compound & case & method & result \\
\hline
first transition state along the NH3-mediated Ge–Si hydrolysis pathway of an aqueous Ge(OH)3-SiH3 cluster representing SiGe & 3 further explicit waters, etchant at 1 mol/L, associative path; at this point: Ge-O forms and H transfer & ωB97M-V/SMD//B3LYP-D4 & Ge–Si(leaving group) Wiberg bond index 0.90; intrinsic atomic orbital (IAO) charge on the Ge center 1.30 e; IAO charge q(Si) of the leaving atom 0.39 e; bond order (Wiberg) of the nascent Ge–O bond 0.33 \\
transition state of HF2⁻-mediated Ge-Si bond scission in GeH2(SiH3)-SiH3 (a SiGe cluster model) in aqueous solution & 2 further explicit waters, etchant at 1 mol/L, direct path with no adduct; at this point: Ge-F forms, Ge-Si breaks and H transfer & ωB97M-V/SMD//B3LYP-D4 & Ge–Si(leaving group) Wiberg bond index 0.14; intrinsic atomic orbital (IAO) charge on the Ge center 0.63 e; IAO charge q(Si) of the leaving atom -0.02 e; bond order (Wiberg) of the nascent Ge–F bond 0.50 \\
first transition state for hydrolysis of the Ge-Si bond of the SiGe cluster model Ge(SiH3)(OH)2-SiH3 in aqueous solution & 2 further explicit waters, in pure water, direct path with no adduct; at this point: Ge-O forms and Ge-Si breaks & ωB97M-V/SMD//B3LYP-D4 & Ge–Si(leaving group) Wiberg bond index 0.19; intrinsic atomic orbital (IAO) charge on the Ge center 1.25 e; IAO charge q(Si) of the leaving atom -0.23 e; bond order (Wiberg) of the nascent Ge–O bond 0.55 \\